At the HSE06 level, Ni9Ga3BC2 (P-3m1) shows a formation enthalpy of -0.14 eV per atom.
According to HSE06, Hf2ZrAlN (Cmc2_1) has a mean density of states in a window of roughly ±0.4 eV centred on E_F of 0.381 states/eV per atom and an excess enthalpy over a mechanical mixture of Cmcm Hf3AlN and Cmcm Zr3AlN of -2.004 meV atom⁻¹.
According to PET-OMat-S (machine-learned potential), Co2NiAl3 (P3m1) (remark: without LO-TO splitting) has a highest Γ-point phonon frequency of 363 1/cm.
At the r²SCAN level, a Rh atom occupying a Fe lattice site (RhFe) in CoFe (Pm-3m) (substituted fraction x = 1/16) (remark: doubtful: it includes the strain energy of another functional's geometry) shows a substitution energy of 0.66 eV.
At the HSE06 level, a (1 0 0)-oriented CsRbTlSb surface (Imm2) (d_slab = 4.6 Å) shows a calculated direct gap E_g,dir of 1.090 eV.
According to WC, a (1 1 0)-oriented FeF2 surface (C2/m) (d_slab = 3.7 Å) (remark: not the ground state) has an ionisation energy of 4.92 eV.
At the PBEsol level, a (0 1 0)-oriented CsHg2InSe4 surface (I222) (d_slab = 12.6 Å) shows a surface energy per unit area of 0.11 J m-2.
At the r²SCAN level, a (10-11)-oriented Ta7Ir6 surface (R-3m) (d_slab = 13.4 Å) shows a mean density of states in a window of roughly ±0.2 eV centred on E_F of 0.912 states/eV per atom.
Measurements on CoCl2 (R-3m) find an ordered moment of 3.1 μB (rhombohedral, for Co, neutron diffraction). At the LDA level, CdCl2-type CoCl2 (R-3m) shows a largest local spin magnetic moment μ_spin of 2.378 μ_B.
According to PBEsol, a (1 0 0)-oriented PuTe2 surface (P4/nmm) (d_slab = 10.9 Å) has a magnetization M of 1.61 μB per atom.
According to HSE06, CsIBr (Cm) has a mean nearest-neighbour distance of Br of 2.735 Å and a mean nearest-neighbour distance of I of 3.126 Å.
When BaF2 (Fm-3m) is measured, the band gap is 10.6 eV. According to HSE06, cubic BaF2 has a calculated energy gap of 8.74 eV.